Computed values

According to r2SCAN+SOC, the (100) surface of V3PtN (C2/m) (17.6 Å film) (remark: doubtful: it includes the strain energy of another functional's geometry) has a surface energy of 2.67 J m-2.
According to AM05, a (110)-oriented Mg₃Ru₂Y₄ surface (P2/m) (6.8 Å slab) (remark: doubtful: it includes the strain energy of another functional's geometry) has a surface energy of 1.27 J m-2.
According to MEAM (force field), a (110)-oriented CuPt₄ surface (I4/m) (12.9 Å slab) has a surface energy of 2.44 J m-2.
At the DFT (LDA) level, the (100) surface of In4Sn (P4/nbm) (12.9 Å film) (remark: doubtful: it includes the strain energy of another functional's geometry) shows a surface energy of 0.69 J m-2.
At the SG4 level, a (112̄0)-oriented Cd₂HgSe₅Zn₂ surface (R3m) (4.2 Å slab) (remark: doubtful: it includes the strain energy of another functional's geometry) shows a surface energy of 0.21 J m-2.
At the DFT (LDA) level, a (100)-oriented AsSU surface (I4/mmm) (5.7 Å slab) shows a surface energy of 1.40 J m-2.
According to WC, a (100)-oriented IrLaPtSi₂ surface (P4/nmm) (8.4 Å slab) (remark: doubtful: it includes the strain energy of another functional's geometry) has a surface energy of 1.69 J m-2.
According to MS2, a (112̄0)-oriented BaSe₃Ti surface (P3m1) (4.5 Å slab) (remark: doubtful: it includes the strain energy of another functional's geometry) has a surface energy of 0.02 J m-2.
According to r2SCAN+rVV10, a (100)-oriented OPRhY surface (P4/nmm) (7.8 Å slab) (remark: doubtful: it includes the strain energy of another functional's geometry) has a surface energy of 1.49 J m-2.
According to DFT-PBEsol, a (100)-oriented Mn₂P₂Zr surface (I4/mmm) (5.7 Å slab) has a surface energy of 2.67 J m-2.
According to DFT-r2SCAN, a (110)-oriented AlCo₂NiPt₂ surface (P4mm) (7.6 Å slab) has a surface energy of 1.99 J m-2.
According to DFT (LDA), the (100) surface of CaCo2P2 (P4/nmm) (7.7 Å film) (remark: doubtful: it includes the strain energy of another functional's geometry) has a surface energy of 1.66 J m-2.
At the DFT-PBEsol level, a (001)-oriented CrMo surface (Fd3̄m) (12.0 Å slab) (remark: doubtful) shows a surface energy of 3.52 J m-2.
According to DFT-r2SCAN, a (111)-oriented IrMn₃ surface (Pm3̄m) (4.1 Å slab) (remark: doubtful) has a surface energy of 1.49 J m-2.
According to CHGNet 0.3.0 (machine-learned potential), the (110) surface of Heusler HfNi2Al (Fm-3m) (10.6 Å film) has a surface energy of 1.11 J m-2.
According to DFT-r2SCAN, a (112̄0)-oriented KLiS surface (P6₃/mmc) (4.2 Å slab) has a surface energy of 0.46 J m-2.
According to DFT (LDA), a (010)-oriented Ge₂PSc₆Te₃ surface (C2/m) (5.9 Å slab) (remark: doubtful: it includes the strain energy of another functional's geometry) has a surface energy of 1.44 J m-2.
According to DFT-PBEsol, a (112̄0)-oriented H₆K₂NiPd surface (P3̄m1) (5.6 Å slab) has a surface energy of 0.31 J m-2.
According to DFT-HSE06, a (112̄0)-oriented AlGa₃P₂Sb₂ surface (P3m1) (6.1 Å slab) (remark: doubtful: it includes the strain energy of another functional's geometry) has a surface energy of 0.52 J m-2.
At the DFT (LDA) level, a (100)-oriented CoNb₅ surface (Cmmm) (9.1 Å slab) (remark: doubtful: it includes the strain energy of another functional's geometry) shows a surface energy of 2.62 J m-2.
At the DFT-HSE06 level, a (010)-oriented Sc₆SeTe₂ surface (C2/m) (3.8 Å slab) (remark: doubtful: it includes the strain energy of another functional's geometry) shows a surface energy of 1.17 J m-2.
According to DFT-r2SCAN, a (100)-oriented AuV surface (P2₁/m) (10.9 Å slab) has a surface energy of 1.45 J m-2.
At the DFT-HSE06 level, a (010)-oriented AlAsGa₄Sb₄ surface (Cm) (8.5 Å slab) shows a surface energy of 0.54 J m-2.
At the DFT-PBEsol level, a (010)-oriented As₄Ga₃In₂P surface (Imm2) (10.2 Å slab) shows a surface energy of 0.66 J m-2.
According to HISS, a (100)-oriented B₂NP surface (Pmn2₁) (12.9 Å slab) (remark: doubtful: it includes the strain energy of another functional's geometry) has a surface energy of -0.05 J m-2.
At the CHGNet 0.3.0 (machine-learned potential) level, a (101̄0)-oriented Mn₄TiZr surface (P3̄m1) (8.3 Å slab) shows a surface energy of 1.81 J m-2.
At the DFT-PBEsol level, the (100) surface of MgZnO2 (Pmma) (14.8 Å film) shows a surface energy of 0.88 J m-2.
According to N12, the (100) surface of Pb4SnSe5 (C2/m) (12.4 Å film) (remark: doubtful: it includes the strain energy of another functional's geometry) has a surface energy of 0.26 J m-2.
According to MACE-MPA-0 (machine-learned potential), a (111)-oriented H₂Ta surface (Fm3̄m) (15.6 Å slab) has a surface energy of 1.05 J m-2.
According to r2SCAN+SOC, the (11-20) surface of Mg2CdZnTe4 (R3m) (11.2 Å film) (remark: doubtful: it includes the strain energy of another functional's geometry) has a surface energy of 0.32 J m-2.
At the PET-OMat-S (machine-learned potential) level, a (010)-oriented AlCu₂Pt surface (C2/m) (5.5 Å slab) shows a surface energy of 1.71 J m-2.
According to DFT-r2SCAN, a (112̄0)-oriented Fe₃Ga₂ surface (R3̄m) (8.1 Å slab) (remark: doubtful: it includes the strain energy of another functional's geometry) has a surface energy of 1.65 J m-2.